DFT results

Compound, System, Method, Remark, BE(C 1s) relative to E_vac of the surface prior to adsorption (single-line experimental calibration) [eV]
clean (0001) surface of β-Si3N4, "C atom (bonded to 3 H and N; C-N 1.48 Å; one of 4 alike) of intact adsorbed ZrCp(NMe2)3, 0.67 nm⁻² coverage", r²SCAN ΔSCF on r²SCAN+rVV10 geometries, "its lab check passed, but had no case like this; the surface is metastable, as it has a lower form; partly dissociated, with a bond stretched by over 18%", 290.67
clean (-111)-oriented monoclinic HfO2 surface, "C atom (bonded to O and Co; one of 5 alike) of intact adsorbed dicobalt hexacarbonyl tert-butylacetylene, 0.76 nm⁻² coverage", r²SCAN ΔSCF on r²SCAN+rVV10 geometries, "its lab check passed, but had no case like this; at best metastable, as a reacted form is lower; less sure, as electrons probably drifted into a level that the hole pulls down", 292.21
α-cristobalite SiO2(101) with 4.9 single silanols per nm², "C atom (in C4H13N2O3Si; bonded to 2 H, N and O) of the adsorbed product of the step O-SiH(NMe2)2* + O3 → O-SiH(NMe2)(NMeCH2-OOOH)* (earlier: SiH(NMe2)3 binds at O-H and loses NMe2 as HNMe2), coverage 0.61 per nm²", r²SCAN ΔSCF on r²SCAN+rVV10 geometries, "its lab check passed, but had no case like this; the product may have lower forms", 292.95